Simulation summary

* Ge3Si3N8 [Pm, #6], Sb substituting for Ge (site 2 of 3), substituted fraction x = 1/6: LAK net spin moment of the cell 1 μB, largest spin moment on one atom 0.221 μB
* GeSi7 [P-43m, #215], neutral interstitial Si, 32-atom simulation cell: PBE net spin moment of the cell 0.000 μB, largest spin moment on one atom 0.000 μB
* orthorhombic perovskite AlScO3, As substituting for O (site 1 of 2), x_As = 8.33%: PBE (remark: doubtful) net spin moment of the cell 0.499 μB, largest spin moment on one atom 0.153 μB
* ZnK4As2 [R-3m, #166], neutral Li interstitial defect, 28-atom simulation cell: PW91 (remark: doubtful: the moment doesn't fit the electron count, so bands are partly filled on this k-mesh) net spin moment of the cell 0.750 μB, largest spin moment on one atom 0.177 μB
* CdMgSe2 [P3m1, #156], neutral H interstitial defect, 36-atom simulation cell: r2SCAN (remark: doubtful: the moment doesn't fit the electron count, so bands are partly filled on this k-mesh) net spin moment of the cell 0.750 μB, largest spin moment on one atom 0.075 μB
* CrCsS2 [R-3m, #166], Br substituting for S, substituted fraction x = 1/14: r2SCAN+rVV10 net spin moment of the cell 22 μB, largest spin moment on one atom 3.053 μB
* GaIn3Se3S [P3m1, #156], I substituting for Se (site 2 of 3), substituted fraction x = 1/12: rev-vdW-DF2 (remark: doubtful: the moment doesn't fit the electron count, so bands are partly filled on this k-mesh) net spin moment of the cell 0.556 μB, largest spin moment on one atom 0.043 μB
* SiO2 [C2, #5], Ga substituting for Si (site 2 of 3), substituted fraction x = 1/8: PBEsol net spin moment of the cell 1 μB, largest spin moment on one atom 0.157 μB
* wurtzite ZnO, Mn substituting for Zn, substituted fraction x = 1/18: RPBE net spin moment of the cell 4.998 μB, largest spin moment on one atom 4.450 μB
* wurtzite BP, neutral B-on-P antisite, 36-atom simulation cell: rSCAN (remark: doubtful) net spin moment of the cell 0.241 μB, largest spin moment on one atom 0.029 μB
* Al4P3As [Amm2, #38], neutral As-site vacancy, biaxial ε∥ = -1% on (001), 32 atoms/cell: revPBE net spin moment of the cell 1 μB, largest spin moment on one atom 0.070 μB
* willemite-II Si3N4 [I-43d, #220], neutral Si-site vacancy, 28-atom simulation cell: mBJ net spin moment of the cell 4 μB, largest spin moment on one atom 0.557 μB